{"compound": "trigonal NaAl2GeAs", "space_group": "P3m1, trigonal", "method": "r2SCAN+rVV10", "net magnetic moment μ [μB per atom]": 0.00}
{"compound": "tetragonal Ba5Nb3O11", "space_group": "P4/mmm, tetragonal", "method": "r2SCAN meta-GGA", "rigidity modulus [GPa]": 68, "Young's modulus (Y) [GPa]": 174}
{"compound": "cubic ScFe3Co4", "space_group": "Im-3m, cubic", "system": "(211) face", "method": "r2SCAN meta-GGA", "specific surface energy [J/m²]": 2.51}
{"compound": "hexagonal TlPF6", "space_group": "P63/mmc, hexagonal", "method": "r2SCAN+rVV10", "net magnetic moment μ [μB per atom]": 0.00}
{"compound": "tetragonal ThHTe", "space_group": "P4/nmm, tetragonal", "method": "r2SCAN meta-GGA", "formation energy from the elements [eV atom⁻¹]": -1.00}
{"compound": "trigonal Zr4Mo4Re3Ru", "space_group": "P3m1, trigonal", "method": "r2SCAN meta-GGA", "formation energy from the elements [eV atom⁻¹]": -0.26}
{"compound": "SnP2O7", "space_group": "P21/c", "method": "HSE06 hybrid DFT", "computed Eg (direct) [eV]": 6.40, "ρ [g/cm³]": 3.59, "formation energy with respect to competing phases [meV per atom]": -89}
{"compound": "Rb2Cu2SeS", "space_group": "P-6m2", "method": "r2SCAN+rVV10", "computed Kane parameter Ep for the transition across the lowest direct bandgap [eV]": 1.37}